DFT results

| compound | system | method | remark | result |
|---|---|---|---|---|
| the aqueous cleavage of the Si-N bond of SiH2(NH2)-NHSiH3 (a cluster model of hydrogen-rich nitride or polysilazane) by HF2⁻ | 3 further explicit waters, etchant at 1 mol/L, associative path | ωB97M-V/SMD//B3LYP-D4 | this method missed its lab check; probably overstates the barrier, as another protonated group would leave first; ωB97M-V's Si-N barriers are far below those from measured etch rates | ΔG‡ at 25 °C (maximum rise in G from the reactants or any prior minimum) 41.7 kJ/mol; log10 of the per-bond transition state theory rate in s⁻¹ at 25 °C in 1 M etchant 5.5 |
| cleavage of the Si-Si bond in the Si model cluster Si(SiH3)2(OH)-SiH3 by HO2⁻ in aqueous solution with retention of the anion's O-O bond | 3 further explicit waters, etchant at 1 mol/L, associative path | LC-ωPBE-D3(BJ)/SMD//B3LYP-D4 | this method missed its lab check | ΔG‡ at 25 °C (maximum rise in G from the reactants or any prior minimum) 69.2 kJ/mol; log10 of the per-bond transition state theory rate in s⁻¹ at 25 °C in 1 M etchant 0.7 |
| H2PO4⁻ attack on a Si(OH)3-OSiH3 cluster representing SiO2 with Si–O bond rupture in aqueous medium | 3 further explicit waters, etchant at 1 mol/L, an alternative to the lowest path found, associative path | LC-ωPBE-D3(BJ)/SMD//B3LYP-D4 | this method missed its lab check | ΔG‡ at 25 °C (maximum rise in G from the reactants or any prior minimum) 60.5 kJ/mol |
| Si-O bond breaking by HF(aq) in a cluster model of HSQ (SiH2(OSiH3)-OSiH3) | 3 further explicit waters, etchant at 1 mol/L, associative path | LC-ωPBE-D3(BJ)/SMD//B3LYP-D4 | this method missed its lab check | ΔG‡ at 25 °C (maximum rise in G from the reactants or any prior minimum) 50.9 kJ/mol; log10 of the per-bond transition state theory rate in s⁻¹ at 25 °C in 1 M etchant 3.9 |
| aqueous-phase Si–N bond breaking by H2SO4 in silicon nitride modeled by the Si(NH2)2F-NHSiH3 cluster | 3 further explicit waters, etchant at 1 mol/L, its parts already together, an alternative to the lowest path found, associative path | PBE0-D3(BJ)/SMD//B3LYP-D4 | this method missed its lab check; ωB97M-V's Si-N barriers are far below those from measured etch rates | ΔG‡ at 25 °C (maximum rise in G from the reactants or any prior minimum) 37.6 kJ/mol |
| the aqueous cleavage of the Si-N bond of Si(NHSiH3)2(OH)-NHSiH3 (a cluster model of silicon nitride) by two HF | 3 further explicit waters, etchant at 1 mol/L, its parts already together, an alternative to the lowest path found, associative path | PBE0-D3(BJ)/SMD//B3LYP-D4 | this method missed its lab check; the vibrations don't confirm a saddle; ωB97M-V's Si-N barriers are far below those from measured etch rates | ΔG‡ at 25 °C (maximum rise in G from the reactants or any prior minimum) 53.2 kJ/mol |
| aqueous reaction SiF3-NHSiH3 + HF2⁻ (Si–N scission, SiN_x cluster model) | 3 further explicit waters, etchant at 1 mol/L, associative path | DLPNO-CCSD(T)/CBS//B3LYP-D4 plus ωB97M-V/SMD solvation | this method missed its lab check; ωB97M-V's Si-N barriers are far below those from measured etch rates | largest free energy barrier at 25 °C measured from the reactants or any preceding on- or off-pathway minimum 26.6 kJ/mol; log10 of the per-bond transition state theory rate in s⁻¹ at 25 °C in 1 M etchant 8.1 |
| H2PO4⁻ attack on a Si(OSiH3)F2-OSiH3 cluster representing SiO2 with Si–O bond rupture in aqueous medium | 3 further explicit waters, etchant at 1 mol/L, a second alternative to the lowest path found, associative path | PBE0-D3(BJ)/SMD//B3LYP-D4 | this method missed its lab check | ΔG‡ at 25 °C (maximum rise in G from the reactants or any prior minimum) 47.1 kJ/mol |
| SiON wet-etch step in which HF2⁻ cleaves the Si-O bond of the model cluster Si(NH2)3-OSiH3 in water | 3 further explicit waters, etchant at 1 mol/L, associative path | ωB97M-V/SMD//B3LYP-D4 | this method missed its lab check; probably overstates the barrier, as another protonated group would leave first | ΔG‡ at 25 °C (maximum rise in G from the reactants or any prior minimum) 82.9 kJ/mol; log10 of the per-bond transition state theory rate in s⁻¹ at 25 °C in 1 M etchant -1.7; log_10 of the second-order transition-state theory rate constant per bond in M⁻¹ s⁻¹ (25 °C, dilute limit) 4.1 |
| cleavage of the Ge–H bond in the GeH(SiH3)2–H cluster model of SiGe by HF2⁻ in aqueous solution | 3 further explicit waters, etchant at 1 mol/L, direct path with no adduct | r2SCAN-D4/SMD//B3LYP-D4 | this method missed its lab check; ωB97M-V's barriers for Ge and SiGe are far above those from measured etch rates | ΔG‡ at 25 °C (maximum rise in G from the reactants or any prior minimum) 122.7 kJ/mol; log10 of the per-bond transition state theory rate in s⁻¹ at 25 °C in 1 M etchant -8.7 |
| OH⁻ attack on a Si(GeH3)F2-GeH3 cluster representing SiGe with Si–Ge bond rupture in aqueous medium | 3 further explicit waters, etchant at 1 mol/L, an alternative to the lowest path found, associative path | ωB97M-V/C-PCM//B3LYP-D4 | this method missed its lab check; rough, as a constrained structure stands in for a saddle; ωB97M-V's barriers for Ge and SiGe are far above those from measured etch rates | ΔG‡ at 25 °C (maximum rise in G from the reactants or any prior minimum) 46.8 kJ/mol |
| hydrolytic cleavage of the germanium–silicon bond of the SiGe model compound Ge(SiH3)(OH)2-SiH3 by H3O⁺ in aqueous acid | 3 further explicit waters, etchant at 1 mol/L, direct path with no adduct | ωB97M-V/C-PCM//B3LYP-D4 | this method missed its lab check; probably too high, as the hydronium must stay beside the bond; ωB97M-V's barriers for Ge and SiGe are far above those from measured etch rates | ΔG‡ at 25 °C (maximum rise in G from the reactants or any prior minimum) 207.1 kJ/mol; log10 of the per-bond transition state theory rate in s⁻¹ at 25 °C in 1 M etchant -23.5 |